Computed values

compound & symmetry & system & theory & remark & result \\
\hline
ScAlN2 & Pmc21 & O on N's site, site 2b at 0.5 0.36 0.1 & r2SCAN with HSE06 band edges & - & emission width at 300 K (hole capture at charge 0) 0.56 eV \\
Na$_2$Ba$_2$UO$_2$S$_4$ & P$\bar{1}$ & V$_{\mathrm{S}}$ defect, Wyckoff position 2i (0.32, 0.66, 0.82) & r2SCAN with HSE06 band edges & further charges may be stable & emission width at 300 K (electron capture at charge +2) 0.42 eV \\